First-principles data

LiCa4As2Te in #140
functional: PBE
cell volume per atom: 27.7 Å³ per atom

Ca2CoO4 in #62
functional: HSE06
cell volume per atom: 14.5 Å³ per atom